First-principles data

AgAu2CaZn2 (P-3m1, no. 164) / WC / heat of formation -0.4 eV/atom
BrKO2Se (P21/m, no. 11) / DFT-HSE06 / heat of formation -1.1 eV/atom
BeMg3S4 (I-42m, no. 121) / MS-B86bl / heat of formation -1.3 eV/atom
AlNZr6 (R-3, no. 148) / DFT-PBEsol / heat of formation -0.6 eV/atom
Ru3RhAu4 (C222) / DFT-PBEsol / heat of formation 0.4 eV/atom
BaO6PdSb (P312, no. 149) / DFT (LDA) / heat of formation -1.7 eV/atom
Cu3La2Si (Pmm2, no. 25) / SevenNet-l3i5 (machine-learned potential) / heat of formation -0.4 eV/atom
Ag3As4LiSr4 (I-42m, no. 121) / DFT-PBEsol / heat of formation -0.8 eV/atom
Rh2PtCu3 (Amm2) / DFT-HSE06 / heat of formation 0.0 eV/atom
AsB2P (P-4m2, no. 115) / RPA@r2SCAN / heat of formation -0.3 eV/atom
CMo4N4Ta (P3m1, no. 156) / DFT-PBEsol / heat of formation -0.6 eV/atom
NbSiZn2 (P4/mmm, no. 123) / SevenNet-l3i5 (machine-learned potential) (remark: doubtful: it relaxed to a cell whose proportions differ from the given one's by over 8%) / heat of formation -0.3 eV/atom